Within r²SCAN+rVV10 with HSE06 band edges, ZnS(100) [F4̄3m] on top of Cu₂ZnGeS₄(001) [I4̄2m] is found to have a valence offset (film less substrate) of -0.0977 eV and a conduction offset (film less substrate) of 1.64 eV.

Within r²SCAN+rVV10 with HSE06 band edges, AlN(101̄0) [P6₃mc] on top of Al₄CO₄(110) [Cmc2₁] is found to have a valence offset (film less substrate) of -0.0760 eV and a conduction offset (film less substrate) of 0.360 eV.

a NaCl(110) [Fm3̄m]/LaBr₃(101̄1) [P6₃/m] stack, lattice match 2 was studied in r²SCAN+rVV10, where its work of separation equals 0.267 J/m², its shortest distance across equals 2.79 Å and its interface dipole equals -1.08 eV.

Within r²SCAN+rVV10, the Cu(111)/N-terminated Ta₂N(112̄1) interface is found to have a work of separation of 2.27 J/m², a work of adhesion (at most twice the metal's surface energy) of 2.27 J/m², a contact angle of 77.0 degrees and a spacing of 1.51 Å.

a Fe(110) [Im3̄m]/LaGaO₃(100) [Pnma] stack was studied in r²SCAN+rVV10, where its shortest distance across equals 1.94 Å and its interface dipole equals 1.47 eV.

Fd-3m NdPt2(100) on Fm-3m CaS(100) was studied in r²SCAN+rVV10, where its shortest distance across equals 2.44 Å and its interface dipole equals 1.30 eV.

Rh₂ZnGa (space group Fm3̄m) was studied in r²SCAN, where its magnetic moment equals 0.00 μB/atom.

Fm-3m CsF(100) on R-3m CuRhO2(01-12) was studied in r²SCAN+rVV10, where its work of separation equals 0.751 J/m², its shortest distance across equals 2.10 Å and its interface dipole equals -2.48 eV.

Within r²SCAN+rVV10, Pm-3m FeRh(100) on Fm-3m NaBr(100) (remark: this method failed a lab check: work of separation) is found to have a work of separation of 0.725 J/m².

Within r²SCAN+rVV10 with HSE06 band edges, Fm-3m SrF2(110) on I-42d AgAlSe2(101) is found to have a valence offset (film less substrate) of -3.83 eV and a conduction offset (film less substrate) of 2.93 eV.

Within r²SCAN+rVV10, a ZrN(100) [Fm3̄m]/MgCu₂(100) [Fd3̄m] stack, lattice match 2 is found to have a work of separation of 2.02 J/m², a shortest distance across of 2.23 Å and a contact potential of -2.16 eV.

Within r²SCAN+rVV10, an Al(110) [Fm3̄m]/NaI(110) [Fm3̄m] stack, lattice match 3 (remark: this method failed a lab check: work of separation) is found to have a work of separation of 0.307 J/m².